DFT results

Crystal	Case	Method	Remark	Mo 3d5/2 core-level binding energy (CLBE, Fermi-level reference, aligned to one measured peak) [eV]	Mo 3d5/2 CLS relative to the substrate component [eV]
clean (110) surface of molybdenum	surface Mo atom (bonded to 10 Mo, and to O of the adsorbate; 0.1 Å above the adsorbate-free surface's top heavy atom; one of 6 alike) beside intact adsorbed RuO4, 0.89 nm⁻² coverage	PBEsol ΔSCF on r²SCAN+rVV10 geometries	its lab check passed, but had no case like this; partly dissociated, with a bond stretched by over 18%; at best metastable, as a reacted form is lower	227.86	-0.03